Task: estimate the r2SCAN result for a Zn atom (bonded to 4 O; to 5 O without the defect; 3.68 Å from the defect) at an O vacancy (charge +2; the missing O was bonded to 3 In and 1 Zn; nearest metals In at 2.2 Å, In at 2.4 Å, Zn at 2.5 Å, In at 2.5 Å and Zn at 3.1 Å) in glassy InGaZnO4 (remark: not checked against measurements; a learned potential made the glass; without the cell's charged background, about 0.2 eV higher per unit of positive charge; with the core hole its sign may differ).
Answer: initial-state contribution to the Zn 1s binding energy shift from the average over Zn atoms in the defect-free film 0.48 eV and initial-state Zn 1s core-level shift (CLS) from the same atom's binding energy in the pristine structure 0.32 eV

Task: estimate the r2SCAN result for a Zn atom (bonded to 4 O; 2.79 Å from the defect) at interstitial H (charge +1; as a hydroxyl; nearest metals Ga at 2.4 Å, Ga at 2.4 Å, Zn at 2.4 Å, Ga at 2.7 Å and Zn at 2.8 Å) in amorphous InGaZnO_x (In/Ga/Zn molar ratio 1/2/1) (remark: not checked against measurements; a learned potential made the glass; without the cell's charged background, about 0.2 eV higher per unit of positive charge; with the core hole its sign may differ).
Answer: initial-state contribution to the Zn 1s binding energy shift from the average over Zn atoms in the defect-free film 0.14 eV and initial-state Zn 1s core-level shift (CLS) from the same atom's binding energy in the pristine structure 0.09 eV

Q: What does r2SCAN give for a Zn atom (bonded to 5 O; 2.75 Å from the defect) at interstitial H (charge +1; as a hydroxyl; nearest metals Zn at 2.6 Å, Zn at 2.6 Å, In at 2.6 Å, Zn at 2.8 Å and Zn at 2.8 Å) in amorphous InGaZnO_x (In/Ga/Zn molar ratio 5/1/6) (remark: not checked against measurements; a learned potential made the glass; includes a lasting rearrangement of the glass; without the cell's charged background, about 0.2 eV higher per unit of positive charge; with the core hole its sign may differ)?
A: The initial-state contribution to the Zn 1s binding energy shift from the average over Zn atoms in the defect-free film is -0.22 eV and the initial-state Zn 1s core-level shift (CLS) from the same atom's binding energy in the pristine structure is 0.04 eV.

Q: What does r2SCAN give for a Zn atom (bonded to 4 O; to 5 O without the defect; 3.23 Å from the defect) at an O vacancy holding one H (charge +1; as H on metal; the missing O was bonded to 1 In and 2 Ga; nearest metals Ga at 2.1 Å, Ga at 2.4 Å, In at 2.7 Å, Zn at 3.2 Å and Zn at 3.2 Å) in amorphous In-Ga-Zn oxide (In:Ga:Zn = 2:1:2) (remark: not checked against measurements; a learned potential made the glass; without the cell's charged background, about 0.2 eV higher per unit of positive charge; with the core hole its sign may differ)?
A: The initial-state contribution to the Zn 1s binding energy shift from the average over Zn atoms in the defect-free film is 0.07 eV and the initial-state Zn 1s core-level shift (CLS) from the same atom's binding energy in the pristine structure is -0.07 eV.

Task: estimate the r2SCAN result for a Zn atom (bonded to 4 O; 2.56 Å from the defect) at an O vacancy holding two H (charge +2; as one H on metal and a hydroxyl; the missing O was bonded to 2 In and 1 Zn; nearest metals In at 2.0 Å, In at 2.1 Å, Zn at 2.3 Å, In at 3.2 Å and Zn at 3.3 Å) in amorphous In-Ga-Zn oxide (In:Ga:Zn = 5:1:3) (remark: not checked against measurements; a learned potential made the glass; without the cell's charged background, about 0.2 eV higher per unit of positive charge; with the core hole its sign may differ).
Answer: initial-state contribution to the Zn 1s binding energy shift from the average over Zn atoms in the defect-free film 0.05 eV and initial-state Zn 1s core-level shift (CLS) from the same atom's binding energy in the pristine structure 0.02 eV

Task: estimate the r2SCAN result for a Zn atom (bonded to 4 O; 3.76 Å from the defect) at interstitial H (charge -1; as a hydroxyl; nearest metals Ga at 2.5 Å, In at 2.7 Å, Ga at 2.8 Å, In at 3.0 Å and Zn at 3.1 Å) in amorphous InGaZnO_x (In/Ga/Zn molar ratio 1/1/2) (remark: not checked against measurements; a learned potential made the glass; the structure isn't a minimum in HSE06; metals trap two of the electrons, and in HSE06 such forms are almost never as stable as charge +1; includes a lasting rearrangement of the glass; without the cell's charged background, about 0.2 eV higher per unit of positive charge; with the core hole its sign may differ).
Answer: initial-state contribution to the Zn 1s binding energy shift from the average over Zn atoms in the defect-free film -0.37 eV and initial-state Zn 1s core-level shift (CLS) from the same atom's binding energy in the pristine structure -0.07 eV

Task: estimate the r2SCAN result for a Zn atom (bonded to 4 O; 2.24 Å from the defect) at interstitial H (charge +1; as a hydroxyl; nearest metals Zn at 2.2 Å, Zn at 2.4 Å, Ga at 2.4 Å, Zn at 2.5 Å and Zn at 2.5 Å) in amorphous InGaZnO_x (In/Ga/Zn molar ratio 1/3/2) (remark: not checked against measurements; a learned potential made the glass; without the cell's charged background, about 0.2 eV higher per unit of positive charge; with the core hole its sign may differ).
Answer: initial-state contribution to the Zn 1s binding energy shift from the average over Zn atoms in the defect-free film 0.64 eV and initial-state Zn 1s core-level shift (CLS) from the same atom's binding energy in the pristine structure 0.21 eV

Q: What does r2SCAN give for a Zn atom (with a share of the trapped electrons; neighbours O at 1.93, 1.98 and 2.01 Å; nearest metal In at 2.77 Å; 2.1 Å from the defect) at an O vacancy (charge 0; the missing O was bonded to 3 In and 1 Zn; nearest metals In at 1.2 Å, Zn at 2.1 Å, In at 2.3 Å, In at 3.1 Å and In at 3.2 Å) in amorphous In-Zn oxide (In:Zn = 1:2) (remark: not checked against measurements; a learned potential made the glass; the structure isn't a minimum in HSE06; with the core hole its sign may differ)?
A: The initial-state contribution to the Zn 1s binding energy shift from the average over Zn atoms in the defect-free film is 0.46 eV and the initial-state Zn 1s core-level shift (CLS) from the same atom's binding energy in the pristine structure is 0.76 eV.

Q: What does r2SCAN give for a Zn atom (bonded to 3 O; 3.84 Å from the defect) at interstitial H (charge -1; as H on metal; nearest metals Ga at 1.6 Å, Zn at 2.0 Å, Zn at 2.8 Å, Zn at 2.9 Å and Zn at 3.1 Å) in amorphous Ga-Zn-O with Ga:Zn = 1:5 (remark: not checked against measurements; a learned potential made the glass; usually not the lowest form at this charge; includes a lasting rearrangement of the glass; without the cell's charged background, about 0.2 eV higher per unit of positive charge; with the core hole its sign may differ)?
A: The initial-state contribution to the Zn 1s binding energy shift from the average over Zn atoms in the defect-free film is 0.63 eV and the initial-state Zn 1s core-level shift (CLS) from the same atom's binding energy in the pristine structure is 0.09 eV.

Task: estimate the r2SCAN result for a Zn atom (bonded to 4 O; 2.83 Å from the defect) at interstitial H (charge -1; as H on metal; nearest metals Zn at 1.6 Å, Zn at 1.9 Å, Zn at 2.8 Å, Zn at 3.0 Å and In at 3.1 Å) in amorphous InGaZnO_x (In/Ga/Zn molar ratio 2/1/3) (remark: not checked against measurements; a learned potential made the glass; the structure isn't a minimum in HSE06; usually not the lowest form at this charge; without the cell's charged background, about 0.2 eV higher per unit of positive charge; with the core hole its sign may differ).
Answer: initial-state contribution to the Zn 1s binding energy shift from the average over Zn atoms in the defect-free film 0.07 eV and initial-state Zn 1s core-level shift (CLS) from the same atom's binding energy in the pristine structure 0.15 eV

Task: estimate the r2SCAN result for a Zn atom (bonded to 3 O; 2.13 Å from the defect) at an O vacancy (charge +2; the missing O was bonded to 1 Ga and 2 Zn; nearest metals Zn at 2.1 Å, Ga at 2.5 Å, Zn at 2.5 Å, Ga at 2.6 Å and Ga at 3.7 Å) in amorphous Ga-Zn-O with Ga:Zn = 1:2 (remark: not checked against measurements; a learned potential made the glass; without the cell's charged background, about 0.2 eV higher per unit of positive charge; with the core hole its sign may differ).
Answer: initial-state contribution to the Zn 1s binding energy shift from the average over Zn atoms in the defect-free film 0.29 eV and initial-state Zn 1s core-level shift (CLS) from the same atom's binding energy in the pristine structure 0.42 eV

Q: What does r2SCAN give for a Zn atom (bonded to 4 O; 3.14 Å from the defect) at an O vacancy (charge +2; the missing O was bonded to 1 Ga and 3 Zn; nearest metals Zn at 2.1 Å, Ga at 2.3 Å, Zn at 2.5 Å, Zn at 2.6 Å and Zn at 3.1 Å) in amorphous InGaZnO_x (In/Ga/Zn molar ratio 1/3/6) (remark: not checked against measurements; a learned potential made the glass; includes a lasting rearrangement of the glass; without the cell's charged background, about 0.2 eV higher per unit of positive charge; with the core hole its sign may differ)?
A: The initial-state contribution to the Zn 1s binding energy shift from the average over Zn atoms in the defect-free film is -0.16 eV and the initial-state Zn 1s core-level shift (CLS) from the same atom's binding energy in the pristine structure is -0.06 eV.